formula & space group & system & functional & remark & calculated smallest direct gap [eV] \\
\hline
Sr₃BeN₂O & P4/mmm & - & hybrid DFT (HSE06) & - & 2.118 \\
MgZn₂Te₃ & Cmc2₁ & - & HISS & - & 2.766 \\
CaZrO₃ (calcium zirconium trioxide) & R3̄ & - & DFT (r2SCAN) & - & 5.426 \\
Pb₂HgS₃ (001) & C2/m & d_slab = 12.0 Å & DFT (r2SCAN) & - & 1.517 \\
RuO₃ (ruthenium(VI) oxide) & P6₃22 & (112̄0) surface plane, d_slab = 4.7 Å & HSE12 & doubtful & 0.832 \\
Ca2MgWO6 & P21/c & (010) surface, 5.6 Å film & DFT-PBEsol & - & 2.917 \\
Nb₂O₂F₃ (001) & C2/c & d_slab = 10.7 Å & DFT (r2SCAN) & - & 0.624 \\
ZrHgS2 & R-3m & (11-20) surface, 5.4 Å film & hybrid DFT (HSE06) & - & 1.038 \\
Rb2PBr5 & - & (100) film, about 12 Å thick (on the ordered crystal's own axes) & HSE12s & - & 3.083 \\
Cu₂InAlS₂Se₂ & C2 & - & DFT (LDA) & - & 0.418 \\
Rb₂HgO₂ (110) & I4/mmm & d_slab = 8.7 Å & HSE12s+SOC & - & 3.678 \\
GaAl₄N₂As₃ (112̄0) & R3m & d_slab = 3.7 Å & HISS & doubtful: the cells may differ in a second way, such as a distortion that only some of them made, so their differences needn't come from the stated change & 2.820 \\